VSSe in P3m1, on the lattice of HfSSe; AM05; density of states within about 0.4 eV of the Fermi level: 0.699 states/eV per atom; spin polarisation near the Fermi level: -0.12 %; largest spin moment on one atom: 1.119 μB
Fe1 Ni10 Pt1 in C2/m, No. 12, uniaxial strain ∥ [010]: -2.4%, transverse dimensions constant; MGGAC; density of states within about 0.4 eV of the Fermi level: 0.721 states/eV per atom; spin polarisation near the Fermi level: -62.37 %; largest spin moment on one atom: 3.242 μB
La4Pt2Si5Ge in Fmm2; r2SCAN; density of states within about 0.4 eV of the Fermi level: 0.463 states/eV per atom; highest zone-centre vibration of the computed cell: 390.6 cm⁻¹; energy of mixing from La2PtGe3 and La2PtSi3 in the Pmm2 structure: -5.746 meV/atom
Cu1 Sc1 Si1 in Cmcm, No. 63; r2SCAN+D3(BJ); density of states within about 0.4 eV of the Fermi level: 0.422 states/eV per atom
Ga1 N2 Zn1 in P-4m2, No. 115; rVV10; density of states within about 0.4 eV of the Fermi level: 0.514 states/eV per atom
V3Zn6Al2Ga in C2/m, at 6 GPa; AM05; density of states within about 0.4 eV of the Fermi level: 0.394 states/eV per atom
Ca1 Co2 Ge1 Si1 in Fmm2, No. 42; r2SCAN; density of states within about 0.4 eV of the Fermi level: 0.438 states/eV per atom
LaPtSi3 in Fmm2; HISS; density of states within about 0.4 eV of the Fermi level: 0.212 states/eV per atom